Calculated properties

Zn₂SnO₄ (P₄₁₂₂) containing 7.7×10²⁰ cm⁻³ substitutional H on O sites (1.56% site fraction), periodic array of neutral dopants, site beside 3 Zn and 1 Sn, at the undoped r2SCAN lattice, site symmetry 1 by r2SCAN meta-GGA (remark: not checked against measurements) → mean radius R_1 of the first coordination shell of H 2.200 angstrom, min. NN distance of H 1.939 angstrom, largest first-shell H–neighbor separation 2.547 angstrom, H displacement from the substitutional site 0.28 angstrom, average distance from the original host atom to its nearest neighbors before substitution 2.042 angstrom, mean linear eigenstrain of the cell 0.140 %